Computed values

Q: What does r2SCAN meta-GGA give for an O atom (of a hydroxyl; neighbours Zn at 1.99 Å (which has 4 O), In at 2.12 Å (4 O), In at 2.54 Å (5 O); H at 0.968 Å; 0.97 Å from the defect) at an O vacancy holding two H (charge +2; as one H on metal and a hydroxyl; the missing O was bonded to 1 In and 3 Zn; nearest metals Zn at 1.9 Å, In at 1.9 Å, Zn at 2.0 Å, Zn at 3.1 Å and Zn at 3.2 Å) in low-density amorphous structure of InGaZnO4 at 4.75 grams per cubic centimetre (remark: not checked against measurements; a learned potential made the glass; without the cell's charged background, about 0.2 eV higher per unit of positive charge; with the core hole its sign may differ)?
A: The initial-state O 1s binding-energy shift (relative to its element's mean in the defect-free film) is 1.50 eV and the initial-state O 1s binding-energy shift (relative to the same atom without the defect) is 1.88 eV.

Task: estimate the r2SCAN meta-GGA result for an O atom (neighbours In at 2.08 Å (which has 5 O), In at 2.09 Å (5 O), In at 2.14 Å (6 O); 2.43 Å from the defect) at an O vacancy holding one H (charge +1; as H on metal; the missing O was bonded to 3 In and 1 Ga; nearest metals Ga at 1.9 Å, In at 2.2 Å, In at 2.5 Å, In at 2.8 Å and In at 3.2 Å) in amorphous In-Ga oxide (In:Ga = 1:1) (remark: not checked against measurements; a learned potential made the glass; without the cell's charged background, about 0.2 eV higher per unit of positive charge; with the core hole its sign may differ).
Answer: initial-state O 1s binding-energy shift (relative to its element's mean in the defect-free film) -0.10 eV and initial-state O 1s binding-energy shift (relative to the same atom without the defect) 0.40 eV